First-principles data

Formula, Symmetry, System, Method, Remark, Lowest phonon scattering resonance frequency (sharp or broad) from phase-shift analysis [THz]
diamond cubic Si, Fd-3m, "vacancy on Si's site, charge +2", HSE06 (partly with r²SCAN force constants) + T-matrix, "not checked against measurements; the change in the bonds probably reaches beyond the atoms calculated; from a small supercell, whose images affect the defect strongly; a lower structure may have been missed; this charge state may not be the stable one; rough, as an atom is too loosely held to be harmonic", 1.9